{"compound": "conversion of adsorbed MoHO2I and adsorbed hydrogen into adsorbed MoO2I and adsorbed H2 on Mo(110)", "method": "harmonic transition-state theory on rev-vdW-DF2", "remark": "this method missed its lab check on barriers; only an estimate, as no saddle converged", "log₁₀(k1/s⁻¹), forward step, per site with θ = 1 for each adsorbed reactant, T = 200 °C": 1.0, "log₁₀(k1/s⁻¹), forward step, per site with θ = 1 for each adsorbed reactant, T = 300 °C": 3.5, "log₁₀(k1/s⁻¹), forward step, per site with θ = 1 for each adsorbed reactant, T = 400 °C": 5.2}
{"compound": "reaction Ru(PhEt)(chd)* → Ru(cyclo[C(CH2CH2)CHCHCHCHCH])(chd)* + H* on Ru(10-15)", "system": "PhEt: ethylbenzene, chd: 1,3-cyclohexadiene", "method": "harmonic transition-state theory on RPBE//rev-vdW-DF2", "remark": "a bond is so stretched that an adsorbate may be little more than its pieces", "200 °C forward rate constant, log10(k/s⁻¹)": 7.0, "300 °C forward rate constant, log10(k/s⁻¹)": 7.9, "400 °C forward rate constant, log10(k/s⁻¹)": 8.6, "log10 of the reverse rate constant in s⁻¹ at 300 °C, per site at unit coverages": 10.1}
{"compound": "the reaction CH4* → CH3* + H* on Ir(111) precovered with 7.8 CH per nm²", "system": "1.03 nm² cell", "method": "harmonic transition-state theory on r²SCAN+rVV10//rev-vdW-DF2", "remark": "the same calculation in rev-vdW-DF2 missed its lab check on clean surfaces' barriers", "200 °C forward rate constant, log10(k/s⁻¹)": 0.9, "300 °C forward rate constant, log10(k/s⁻¹)": 2.4, "400 °C forward rate constant, log10(k/s⁻¹)": 3.5, "log10 of the reverse rate constant in s⁻¹ at 300 °C, per site at unit coverages": 6.2, "common logarithm of the reaction probability per surface collision from the gas phase at 300 °C, layer blocking not included": -8.6}
{"compound": "reaction SiH2Cl2* → SiHCl2* + H* on Si-terminated ZrSi2(021) (axes c < a < b)", "method": "harmonic transition-state theory on rev-vdW-DF2", "remark": "this method missed its lab check on barriers", "200 °C forward rate constant, log10(k/s⁻¹)": 11.6, "300 °C forward rate constant, log10(k/s⁻¹)": 11.8, "400 °C forward rate constant, log10(k/s⁻¹)": 11.8, "log10 of the reverse rate constant in s⁻¹ at 300 °C, per site at unit coverages": 1.3, "log10 of the reaction probability per incident gas molecule at 300 °C": -0.8}
{"compound": "elementary step MoCl* + H* → Mo* + HCl* on Mo5Si3(110) with Si termination", "method": "harmonic transition-state theory on r²SCAN+rVV10//rev-vdW-DF2", "remark": "the same calculation in rev-vdW-DF2 missed its lab check on barriers; the saddle is mainly another motion than the bond's breaking", "log₁₀(k1/s⁻¹), forward step, per site with θ = 1 for each adsorbed reactant, T = 200 °C": -14.3, "log₁₀(k1/s⁻¹), forward step, per site with θ = 1 for each adsorbed reactant, T = 300 °C": -9.3, "log₁₀(k1/s⁻¹), forward step, per site with θ = 1 for each adsorbed reactant, T = 400 °C": -5.7, "log10 of the reverse rate constant in s⁻¹ at 300 °C, per site at unit coverages": 12.9}
{"compound": "loss of one F atom from adsorbed BHF to the Rh(211) surface, leaving BH* and F*", "method": "harmonic transition-state theory on r²SCAN+rVV10//rev-vdW-DF2", "remark": "the same calculation in rev-vdW-DF2 missed its lab check on barriers; a lower path, on which other bonds change too, may exist; the slab's lower magnetic state isn't used", "200 °C forward rate constant, log10(k/s⁻¹)": 3.6, "300 °C forward rate constant, log10(k/s⁻¹)": 5.1, "400 °C forward rate constant, log10(k/s⁻¹)": 6.1, "log10 of the reverse rate constant in s⁻¹ at 300 °C, per site at unit coverages": -0.8}
{"compound": "reaction Cu(iPr-amd)* → Cu* + iPr-amd* on Al-terminated θ-CuAl2(001)", "system": "iPr-amd: N,N'-diisopropylacetamidinate", "method": "harmonic transition-state theory on RPBE//rev-vdW-DF2", "remark": "the saddle has no imaginary mode on a rigid slab", "200 °C forward rate constant, log10(k/s⁻¹)": 4.2, "300 °C forward rate constant, log10(k/s⁻¹)": 5.7, "400 °C forward rate constant, log10(k/s⁻¹)": 6.7, "log10 of the reaction probability per incident gas molecule at 300 °C": 0.0}
{"compound": "*MoF6 + *SiH3 → *MoF5 + *SiH3F on Si-terminated Mo3Si(110)", "method": "harmonic transition-state theory on rev-vdW-DF2", "remark": "this method missed its lab check on barriers; DFT didn't follow the whole path; further bonds break past the saddle", "log₁₀(k1/s⁻¹), forward step, per site with θ = 1 for each adsorbed reactant, T = 200 °C": 5.7, "log₁₀(k1/s⁻¹), forward step, per site with θ = 1 for each adsorbed reactant, T = 300 °C": 6.7, "log₁₀(k1/s⁻¹), forward step, per site with θ = 1 for each adsorbed reactant, T = 400 °C": 7.4, "log10 of the reverse rate constant in s⁻¹ at 300 °C, per site at unit coverages": -4.8}
{"compound": "*MoNI2 + *H → *MoNI + *HI over Mo/N-terminated β-phase Mo2N(001)", "method": "harmonic transition-state theory on RPBE//rev-vdW-DF2", "remark": "only an estimate, as no saddle converged", "log₁₀(k1/s⁻¹), forward step, per site with θ = 1 for each adsorbed reactant, T = 200 °C": -7.1, "log₁₀(k1/s⁻¹), forward step, per site with θ = 1 for each adsorbed reactant, T = 300 °C": -3.7, "log₁₀(k1/s⁻¹), forward step, per site with θ = 1 for each adsorbed reactant, T = 400 °C": -1.2, "log10 of the reverse rate constant in s⁻¹ at 300 °C, per site at unit coverages": 8.5}
{"compound": "*Al(C2H5)2 + *TaF5 → *Al(C2H5)2F + *TaF4 on Al-terminated Al3Ta(110)", "method": "harmonic transition-state theory on RPBE//rev-vdW-DF2", "log₁₀(k1/s⁻¹), forward step, per site with θ = 1 for each adsorbed reactant, T = 200 °C": 10.1, "log₁₀(k1/s⁻¹), forward step, per site with θ = 1 for each adsorbed reactant, T = 300 °C": 10.4, "log₁₀(k1/s⁻¹), forward step, per site with θ = 1 for each adsorbed reactant, T = 400 °C": 10.6, "log10 of the reverse rate constant in s⁻¹ at 300 °C, per site at unit coverages": 4.1}
{"compound": "surface reaction MoOBr4_ads → MoOBr3_ads + Br_ads on tetragonal MoSi2(110) terminated by both Mo and Si atoms", "method": "harmonic transition-state theory on RPBE//rev-vdW-DF2", "remark": "the barrier may be too low, as DFT didn't follow the whole path", "200 °C forward rate constant, log10(k/s⁻¹)": 9.3, "300 °C forward rate constant, log10(k/s⁻¹)": 9.9, "400 °C forward rate constant, log10(k/s⁻¹)": 10.3, "log10 of the reverse rate constant in s⁻¹ at 300 °C, per site at unit coverages": 4.1, "log10 of the reaction probability per incident gas molecule at 300 °C": 0.0}
{"compound": "SiCl2I2* → SiCl2I* + I* on the Si-terminated CoSi2(111) surface", "method": "harmonic transition-state theory on r²SCAN+rVV10//rev-vdW-DF2", "remark": "the same calculation in rev-vdW-DF2 missed its lab check on barriers", "200 °C forward rate constant, log10(k/s⁻¹)": 9.3, "300 °C forward rate constant, log10(k/s⁻¹)": 10.0, "400 °C forward rate constant, log10(k/s⁻¹)": 10.4, "log10 of the reverse rate constant in s⁻¹ at 300 °C, per site at unit coverages": -4.2, "log10 of the reaction probability per incident gas molecule at 300 °C": -2.6}
{"compound": "loss of one H atom from adsorbed CH3C(CH2)CH3 to the Cu(111) surface, leaving CH3C(CH)CH3* and H*", "method": "harmonic transition-state theory on r²SCAN+rVV10//rev-vdW-DF2", "remark": "the same calculation in rev-vdW-DF2 missed its lab check on barriers", "200 °C forward rate constant, log10(k/s⁻¹)": -0.4, "300 °C forward rate constant, log10(k/s⁻¹)": 1.9, "400 °C forward rate constant, log10(k/s⁻¹)": 3.5, "log10 of the reverse rate constant in s⁻¹ at 300 °C, per site at unit coverages": 5.4, "log10 of the reaction probability per incident gas molecule at 300 °C": -8.0}
{"compound": "AlHBr(ads) → AlH(ads) + Br(ads) on Al-terminated γ-TiAl(110)", "method": "harmonic transition-state theory on rev-vdW-DF2", "remark": "this method missed its lab check on barriers", "200 °C forward rate constant, log10(k/s⁻¹)": 10.9, "300 °C forward rate constant, log10(k/s⁻¹)": 11.2, "400 °C forward rate constant, log10(k/s⁻¹)": 11.5, "log10 of the reverse rate constant in s⁻¹ at 300 °C, per site at unit coverages": 11.6}
{"compound": "the reaction COH* → CO* + H* on N-terminated ε-TaN(10-11)", "method": "harmonic transition-state theory on r²SCAN+rVV10//rev-vdW-DF2", "remark": "the same calculation in rev-vdW-DF2 missed its lab check on barriers", "200 °C forward rate constant, log10(k/s⁻¹)": 7.8, "300 °C forward rate constant, log10(k/s⁻¹)": 8.7, "400 °C forward rate constant, log10(k/s⁻¹)": 9.3, "log10 of the reverse rate constant in s⁻¹ at 300 °C, per site at unit coverages": -1.7}
{"compound": "surface reaction SiH4(ad) → SiH3(ad) + H(ad) on the Si termination of C54-TiSi2(111) in the presence of 10.3 preadsorbed Cl atoms per nm²", "system": "cell cross-section 1.36 nm^2", "method": "harmonic transition-state theory on RPBE//rev-vdW-DF2", "remark": "the surface itself rearranges; the layer rearranges into a lower form than its reference; the layer has a lower arrangement that the search missed; counts from the reactant's rearranged layer; the top may be too high, as its layer is in a higher form than the reactant's; may include a further rebuilding of the surface; the reactant is unbound in this method, so this means little", "200 °C forward rate constant, log10(k/s⁻¹)": -9.9, "300 °C forward rate constant, log10(k/s⁻¹)": -6.4, "400 °C forward rate constant, log10(k/s⁻¹)": -3.9}
{"compound": "SiH2Cl* → SiH2* + Cl* on Si-terminated HfSi(210) (b < c < a)", "method": "harmonic transition-state theory on optB88-vdW//rev-vdW-DF2", "remark": "the same calculation in rev-vdW-DF2 missed its lab check on barriers", "200 °C forward rate constant, log10(k/s⁻¹)": 12.6, "300 °C forward rate constant, log10(k/s⁻¹)": 12.6, "400 °C forward rate constant, log10(k/s⁻¹)": 12.7, "log10 of the reverse rate constant in s⁻¹ at 300 °C, per site at unit coverages": 8.5}
{"compound": "reaction Al(N(CH3)2)(iPr-amd)* → Al(iPr-amd)* + N(CH3)2* on Al/Ni-terminated NiAl(110)", "system": "iPr-amd: N,N'-diisopropylacetamidinate", "method": "harmonic transition-state theory on rev-vdW-DF2", "remark": "this method missed its lab check on barriers; the saddle has no imaginary mode on a rigid slab; the saddle is mainly another motion than the bond's breaking", "200 °C forward rate constant, log10(k/s⁻¹)": 2.8, "300 °C forward rate constant, log10(k/s⁻¹)": 4.6, "400 °C forward rate constant, log10(k/s⁻¹)": 5.9, "log10 of the reverse rate constant in s⁻¹ at 300 °C, per site at unit coverages": 9.1}
{"compound": "loss of one H atom from adsorbed CH3O to the surface, forming HCHO* and H*, on Si-terminated WSi2(112) in the tetragonal phase", "method": "harmonic transition-state theory on optB88-vdW//rev-vdW-DF2", "remark": "the same calculation in rev-vdW-DF2 missed its lab check on barriers", "200 °C forward rate constant, log10(k/s⁻¹)": -4.7, "300 °C forward rate constant, log10(k/s⁻¹)": -1.7, "400 °C forward rate constant, log10(k/s⁻¹)": 0.4, "log10 of the reverse rate constant in s⁻¹ at 300 °C, per site at unit coverages": 1.1}
{"compound": "Al(CH3)F2* → AlF2* + CH3* on Al-terminated RuAl(100)", "method": "harmonic transition-state theory on rev-vdW-DF2", "remark": "this method missed its lab check on barriers", "200 °C forward rate constant, log10(k/s⁻¹)": -2.5, "300 °C forward rate constant, log10(k/s⁻¹)": 0.2, "400 °C forward rate constant, log10(k/s⁻¹)": 2.2, "log10 of the reverse rate constant in s⁻¹ at 300 °C, per site at unit coverages": 6.2, "log10 of the reaction probability per incident gas molecule at 300 °C": 0.0}
{"compound": "transformation of the adsorbed CCHCHCHCH ring into CHCHCHCCH* at the Si-terminated IrSi(011) surface (axes chosen so that b < a < c)", "method": "harmonic transition-state theory on RPBE//rev-vdW-DF2", "remark": "the barrier may be too low, as DFT didn't follow the whole path", "200 °C forward rate constant, log10(k/s⁻¹)": 2.4, "300 °C forward rate constant, log10(k/s⁻¹)": 4.2, "400 °C forward rate constant, log10(k/s⁻¹)": 5.5, "lg(k_rev/s⁻¹) at 300 °C": 7.3}
{"compound": "the reaction Si(CH3)(OCH(CH2N(CH3)2)(CH3))* → SiOCH(CH2N(CH3)2)(CH3)* + CH3* on Ni(111)", "method": "harmonic transition-state theory on RPBE//rev-vdW-DF2", "200 °C forward rate constant, log10(k/s⁻¹)": 1.6, "300 °C forward rate constant, log10(k/s⁻¹)": 3.5, "400 °C forward rate constant, log10(k/s⁻¹)": 4.9, "log10 of the reverse rate constant in s⁻¹ at 300 °C, per site at unit coverages": 6.4}
{"compound": "SiHBr3* → SiBr3* + H* on the Si-terminated TaSi2(10-12) surface", "method": "harmonic transition-state theory on RPBE//rev-vdW-DF2", "remark": "the saddle is mainly another motion than the bond's breaking; the reactant is unbound in this method, so this means little", "200 °C forward rate constant, log10(k/s⁻¹)": 10.6, "300 °C forward rate constant, log10(k/s⁻¹)": 10.9, "400 °C forward rate constant, log10(k/s⁻¹)": 11.1}
{"compound": "the reaction Ti(N(CH3)2)2* + H* → Ti(N(CH3)2)* + HN(CH3)2* on N/Ti-terminated TiN(100)", "method": "harmonic transition-state theory on r²SCAN+rVV10//rev-vdW-DF2", "remark": "the same calculation in rev-vdW-DF2 missed its lab check on barriers; the saddle is only one stage's, and another may be higher; DFT didn't follow the whole path", "log₁₀(k1/s⁻¹), forward step, per site with θ = 1 for each adsorbed reactant, T = 200 °C": -7.3, "log₁₀(k1/s⁻¹), forward step, per site with θ = 1 for each adsorbed reactant, T = 300 °C": -3.6, "log₁₀(k1/s⁻¹), forward step, per site with θ = 1 for each adsorbed reactant, T = 400 °C": -1.1, "log10 of the reverse rate constant in s⁻¹ at 300 °C, per site at unit coverages": 7.9}